Q: What does r²SCAN give for GdNi2O4 [Fd-3m, no. 227]?
A: The occupied O p-band center is -3.80 eV.

Q: What does r²SCAN give for Na3Ni2O6 [C2/m, no. 12]?
A: The occupied O p-band center is -2.61 eV.

Q: What does r²SCAN give for Sr10Ni5O19 [Immm, no. 71]?
A: The occupied O p-band center is -1.98 eV.